{"formula": "HfZr3P4I4", "sg": "P3m1", "xc": "HSEsol", "theoretical band gap [eV]": 2.09}
{"formula": "NbRh", "case": "film with its surfaces parallel to the (110) planes, approximately 8 Å thick", "xc": "LDA", "work function [eV]": 4.69}
{"formula": "monoclinic AgSbBr4", "sg": "P2/m", "case": "freestanding sheet, 2-layer stack", "xc": "LDA", "ionization potential [eV]": 6.24}
{"formula": "trigonal Sn2W2S4TeSe3", "sg": "P3m1", "xc": "PET-OMAD-S (machine-learned potential)", "remark": "doubtful: it includes the strain energy of another functional's geometry", "energy of formation [eV per atom]": -0.25}
{"formula": "rock-salt CdS", "xc": "PBE", "theoretical smallest direct gap [eV]": 2.223, "measured": "CdS (P63mc): band gap 2.4 eV (bulk)"}
{"formula": "monoclinic HfNbSe4", "sg": "P2/m", "xc": "LDA", "density of states within about 0.2 eV of the Fermi level [states/eV per atom]": 0.436}
{"formula": "chalcopyrite CuGaS2", "case": "(110) slab, 5.6 Å thick layer", "xc": "PBEsol", "theoretical band gap [eV]": 0.91, "measured": "bulk CuGaS2 (chalcopyrite, I-42d): band gap 2.5 eV (298 K, direct)"}
{"formula": "tetragonal SnCuO2", "sg": "P4mm", "case": "freestanding sheet, 1L nanosheet", "xc": "LDA", "cleavage energy [J/m²]": 0.24}
{"formula": "tetragonal Hf3TiC2N2", "sg": "P4mm", "case": "(110) slab, 11.4 Å thick layer", "xc": "PBE", "density of states within about 0.2 eV of the Fermi level [states/eV per atom]": 0.242}
{"formula": "cubic Ba2ZrTiO6", "sg": "Fm-3m", "case": "neutral barium vacancy defect, calculated in a cell of 30 atoms", "xc": "PBEsol", "mean outward shift of the defect site's first shell of neighbours [Å]": 0.048, "largest shift of a host atom [Å]": 0.075}
{"formula": "cubic ordered AlSb0.75As0.25", "sg": "P-43m", "xc": "MACE-MPA-0 (machine-learned potential)", "bulk modulus [GPa]": 56}
{"formula": "tetragonal HfVGe", "sg": "I4/mmm", "case": "(001) slab, 14.4 Å thick layer", "xc": "LDA", "remark": "doubtful: it includes the strain energy of another functional's geometry", "surface energy [J/m²]": 1.99}